Computed values

| crystal | case | functional | remark | isotropic ²⁹Si hyperfine coupling a [MHz] | axial ²⁹Si hyperfine coupling b (A∥ = a + 2b) [MHz] |
|---|---|---|---|---|---|
| 4H-CSi | Sc-on-Si substitution complexed with a P-on-C substitution, 4H polytype, charge +1, spin 1/2, on the quasi-cubic site of C and the quasi-cubic site of Si, about Cs symmetry, nucleus: Si with 4 C at 1.86 to 1.88 Å, 1.86 Å from the atom with the most spin, mean of 2 alike | r2SCAN on HSE06 geometries | the isotropic part lacks core polarization | 26.2 | 0.72 |